DFT results

* IGZO (InGaZnO4) in R3m, neutral antisite Ga on the In sublattice (GaIn), 28 atoms per supercell, pure elements as reference: PET-OMat-S (machine-learned potential) defect formation energy -0.1 eV
* YSc2N3 in Cmcm, (001) surface, 4.7 Å film: PBE ionization energy 3.1 eV